DFT results

Crystal, Space group, Theory, Bulk resistivity times mean free path along the axis where the product is largest [×10⁻¹⁶ Ω m²]
CaEu2SbO6, P21/c, DFT-r2SCAN, 625